DFT results

According to PBEsol, Zr3CN2 (P2_1/m) has a heat of formation of -1.66 eV atom⁻¹.

At the MS2 level, K2Li8TaNbO10 (P1) (remark: doubtful: it includes the strain energy of another functional's geometry) shows a heat of formation of -2.39 eV atom⁻¹.

According to SevenNet-0 (machine-learned potential), Zn2CdS3 (Cmc2_1) has a heat of formation of -0.75 eV atom⁻¹.

According to PBE, ordered Zr0.75Ti1.25N (Amm2) (remark: doubtful: it includes the strain energy of another functional's geometry) has a heat of formation of -1.26 eV atom⁻¹.

At the r²SCAN level, TaNbSe3 (P2_1/m) (remark: doubtful: it includes the strain energy of another functional's geometry) shows a heat of formation of -0.94 eV atom⁻¹.

According to optB86b-vdW, K2TaNbO6 (R3m) (remark: doubtful: it includes the strain energy of another functional's geometry) has a heat of formation of -2.78 eV atom⁻¹.

According to PBE, PbCd5SeS4Te (Cm) has a heat of formation of -0.56 eV atom⁻¹.

At the PET-OMAD-S (machine-learned potential) level, PtIr (R-3m) shows a heat of formation of 0.06 eV atom⁻¹.